Simulation summary

| crystal | symmetry | system | functional | remark | result |
|---|---|---|---|---|---|
| zinc blende GaAs | No. 216 | (Te_As–As_Ga) defect complex, charge +1 | r²SCAN | such values missed their lab check, which had only other elements; one k-point can split like atoms by about 0.3 eV | Ga 2p ΔBE (initial state, defective minus perfect crystal, 3-atom average at 3.9 Å from the defect center) 0.29 eV; Ga 2p ΔBE (initial state, defective minus perfect crystal, 4-atom average at 4.0 Å from the defect center) 0.30 eV; Ga 2p ΔBE (initial state, defective minus perfect crystal, 3-atom average at 4.3 Å from the defect center) 0.18 eV |
| reaction in which OH⁻ cleaves the B–O bond of the borosilicate glass model fragment B(OH)2-OSi(OH)3 in an aqueous medium | - | 4 further explicit waters, etchant at 1 mol/L, associative path | LC-ωPBE-D3(BJ)/SMD//B3LYP-D4 | this method missed its lab check | relative Gibbs energy of the pre-reactive complex (25 °C, separated reactants as zero) -22.6 kJ mol⁻¹; Gibbs energy of activation for TS1 measured from the separated reactants (B-O formation and H transfer, 25 °C) 12.1 kJ mol⁻¹; ΔGIM relative to the sum of the isolated reactants (adduct intermediate, T = 25 °C) -30.9 kJ mol⁻¹; ΔG‡(TS2) with respect to the separated reactants for B–O bond scission at 25 °C 13.3 kJ mol⁻¹; Gibbs free energy of the product complex relative to the separated reactants at 25 °C -19.7 kJ mol⁻¹ |
| short-circuited Hf/wz-Ga0.67Sc0.33N/Hf heterostructure with all layers (0001)-oriented | - | 8 cation planes thick, ordered alloy with zigzag chains of the rarer cation, hcp Hf strained to fit the film, single domain | RPBE on r2SCAN+rVV10 geometries | the same calculation in r2SCAN+rVV10 missed its lab check; an interface reacted; rough, as the potential in the film isn't linear; includes any change in the interface's bonding | electron barrier with polarization pointing away from the electrode minus that with it pointing toward the electrode -0.38 eV |
| HfZrO4 | Pc | interstitial N, net spin 1 μB at charge -2 and 0 μB at charge -3 | r²SCAN | one charge is never the lowest (negative U); the same atoms are lower as another defect; such barriers missed their lab check, and real ones can be far lower | classical barrier for electron capture at charge state -2 (configuration-coordinate diagram) 0.13 eV; Eb (Marcus), electron capture, q = -2 0.16 eV |
| P-4m2 InAlP2 doped with 3.4×10^20 cm^-3 C on P sites (1.56% substitution) | - | ordered alloy, periodic array of neutral dopants, at the undoped r2SCAN lattice, no spin-orbit coupling | LAK on r2SCAN geometries | not checked against measurements | distance of EF below the VB edge 0.137 eV; E_CBM − EF 2.451 eV |
| reaction Ru(acac)3* + H* → Ru(acac)2* + Hacac* on Al/Ru-terminated RuAl(110) | - | Hacac: acetylacetone (enol), acac: acetylacetonate | optB88-vdW//rev-vdW-DF2 | this method puts whole depositions too far uphill | reaction energy for separately adsorbed reactants and products -0.05 eV |
| CdTe | No. 216 | Cu_i at the Te-terminated core of the 30° Shockley partial, Burgers vector 1/6⟨112⟩, line along ⟨110⟩, glide plane (111), lowest core structure found, one defect per 18.5 Å of line | dielectric-dependent r2SCAN hybrid on r2SCAN geometries | the same calculation in r2SCAN missed its lab check in Si; includes the potential of a charged line, which depends on the cell | segregation energy to the dislocation for charge state +1, sign chosen so that positive means attraction 1.25 eV |
| diamond cubic Si | Fd-3m | Au on Si's site next to interstitial vanadium (V, which isn't a vacancy), charge +1, spin 1/2, about C2v symmetry, nucleus: Si with 4 Si at 2.36 to 2.37 Å, 4.73 Å from the atom with the most spin, mean of 2 alike | HSE06 | the ground state is unsure; may be spin-contaminated; the isotropic part lacks core polarization | ²⁹Si principal hyperfine coupling constant (smallest in magnitude) 16.2 MHz; intermediate-magnitude principal value of the ²⁹Si hyperfine tensor 18.3 MHz; ²⁹Si HF tensor principal value Aii (largest in magnitude) 30.0 MHz |
| gaseous Al(OAc) | - | name: (acetato)aluminium | binary-encounter-Bethe (BEB) theory on G0W0 levels//ωB97X-D3(BJ) | not checked against measurements | energy of the electron-impact ionisation cross-section maximum 76 eV |
| Zn in place of one Ti atom 4.2 Å below the Si-terminated C49-TiSi2(021) surface | - | axes a < c < b | rev-vdW-DF2 | the real surface would probably be partly covered by its own adatoms | height h of Zn above the top atoms of the bare surface -3.84 Å; off-center displacement of Zn 0.39 Å; distance from the zinc atom to its nearest silicon neighbor 2.46 Å; partial charge on Zn from Bader analysis 0.27 e; largest shift in a host atom's position 0.13 Å |
| sinoite (Si2N2O) | - | (N_O–C_N) defect complex, charge -1, spin 1/2, about C1 symmetry, nucleus: N with 3 Si at 1.72 to 1.73 Å, 2.87 Å from the atom with the most spin | HSE06 | - | ¹⁴N HFC principal value Aii (lowest in magnitude) 4.62 MHz; principal component of A(¹⁴N) with the second-largest magnitude 4.66 MHz; principal ¹⁴N hyperfine coupling constant of largest magnitude 8.02 MHz; core-polarization correction to the ¹⁴N Fermi-contact hyperfine coupling -0.90 MHz |
| amorphous oxide with a metal composition of In:Ga:Zn = 2:1:3 | - | Ga atom (bonded to 4 O; 3.48 Å from the defect) at an O vacancy holding one H (charge +1; as H on metal; the missing O was bonded to 2 In and 2 Zn; nearest metals Zn at 2.0 Å, In at 2.1 Å, In at 2.4 Å, Zn at 2.5 Å and Zn at 3.5 Å) | HSE06 on r2SCAN geometries | such values missed their lab check; a learned potential made the glass | C_Q(⁷¹Ga) 15.1 MHz |
| (110) surface of tantalum carrying 0.8 Br per nm² on the terrace | - | etch step *Ta + *Br → TaBr(g) (the Ta is an adatom, and takes Br from the terrace), 1.23 nm² cell | r2SCAN+rVV10 | not checked against measurements; the open-shell product is less sure | ΔE_rxn (to separated products) 7.32 eV |
| Mo in place of one Si atom 3.4 Å below the Si/Ti-terminated TiSi(210) surface | - | axes b < c < a | r2SCAN+rVV10 on rescaled rev-vdW-DF2 geometries | the same calculation in rev-vdW-DF2 missed its lab check on pure metals | substitution energy of Mo for Si relative to bulk Mo and bulk Si 2.93 eV; energy of segregation from the corresponding site 5.0 Å deep to this site (negative if favorable) -0.07 eV |
| Mn at the coincidence interface of Rh(111) with N-terminated TiN(111) | - | most stable site, one solute atom per 1.00 nm², matched at 16:13 surface cells, rotated by 13.9°, TiN strained by -0.4% and -0.4% | r²SCAN | an idealized interface, with no sites tried inside the TiN | shortest Mn-N distance from the solute 2.13 Å; shortest Mn-Rh distance from the solute 2.61 Å; Bader charge of the manganese solute 1.07 e; Hirshfeld magnetic moment on the Mn solute atom 3.83 μ_B; Voronoi volume VV of solute Mn 12.8 Å^3 |
| InP | No. 216 | oxygen on the phosphorus sublattice at the P-core 90° Shockley partial dislocation, Burgers vector 1/6⟨112⟩, line along ⟨110⟩, glide plane (111), core structure: glide set, with the double-period reconstruction, one defect per 16.7 Å of line | HSE06 on r2SCAN geometries | the same calculation in r2SCAN missed its lab check in Si; includes the potential of a charged line, which depends on the cell | defect–dislocation binding energy at midgap EF, q = -1 at the core and q = +1 in the bulk, positive for attraction 1.13 eV; segregation energy to the dislocation for charge state +1, sign chosen so that positive means attraction 0.64 eV |